When IrCdIn [Pmmm] is calculated with DFT (r2SCAN), the calculated energy gap is 0.0 eV.

When a neutral O monovacancy (V_{O}) in Cr2UO6 [P-31m] (under oxygen-rich conditions) is calculated with r2SCAN+U, the defect formation energy is 4.6 eV.

When Rb2SnTeSe2 [C2/m] is calculated with HSE06+D3, the calculated minimum direct energy gap is 2.29 eV, the calculated band gap including spin-orbit coupling is 2.18 eV, the D_calc is 4.40 g/cm³ and the E_hull (compound itself excluded from the hull) is 14 meV/atom.

When Sb3AsTe6 [Pmc21] is calculated with hybrid DFT (HSE06), the calculated minimum direct energy gap is 0.76 eV and the calculated band gap including spin-orbit coupling is 0.52 eV.

When the (0001) facet of Ti2ZnN MAX phase (slab: large) is calculated with DFT (r2SCAN), the hydrogen adsorption energy calculated with the r²SCAN functional is -1.55 eV, the OH adsorption energy (r2SCAN) is -2.875 eV and the ΔE(H*) − ΔE(OH*) computed with r2SCAN is 1.33 eV.

When Be2TeSe [I-42d] is calculated with hybrid DFT (HSE06), the calculated energy gap is 3.0 eV.

When YFe10Si2 [Immm] is calculated with DFT (r2SCAN), the compression modulus is 138 GPa.

We ran RPBE on the (111) facet of Pd3Se4 [Fd-3m] and found that its H adsorption energy (RPBE) is 0.35 eV, its adsorption energy of OH calculated with the RPBE functional is 0.87 eV and its ΔE(*H) − ΔE(*OH) (GGA-RPBE) is -0.52 eV.

When the (0001) surface of Y5Si3 [P63/mcm] is calculated with DFT (r2SCAN), the specific surface energy is 1.2 J m-2.

When Ag3In2 [P-3m1] is calculated with DFT (r2SCAN), the atomic volume is 22 Å3/atom.

We ran DFT (r2SCAN) on ScTa4C4 [I4/m] (remark: −2.17 eV on another face) and found that its fluorine adsorption energy calculated with the r²SCAN functional is -1.704 eV.

When Li3Ni4SbO8 [C2/m] is calculated with r2SCAN+U, the modulus of rigidity is 80 GPa and the Young's modulus is 202 GPa.